[r2SCAN] La3IrPt2 intermetallic in C2/m, silver substitutional on platinum (AgPt) (site 2 of 2), 1/12 substitution: lattice constant a = 13.94 Å, lattice constant b = 4.605 Å, lattice constant c = 9.835 Å, mean distance from the doped site to its 8 nearest neighbours = 3.041 Å, change in volume per atom = 0.687 %
[HSE06] Ni2O4Si spinel: lattice constant a = 8.047 Å; vs expt.: a = 8.045 Å (spinel)
[r²SCAN+D3(BJ)] Bi3TeS2 in P-3m1, Se substituting for S (6-fold site), 1 in 12: lattice constant a = 4.199 Å, mean distance from the doped site to its 6 nearest neighbours = 3.047 Å, change in volume per atom = 0.425 %
[r2SCAN] indium gallium antimonide InGa5Sb6 in P1: lattice constant a = 4.380 Å, lattice constant b = 7.602 Å, lattice constant c = 11.61 Å